First-principles data

When ZnCd3 (Immm) is calculated with PBEsol, the average distance d_avg from Cd to the 12 nearest atoms is 3.167 Å.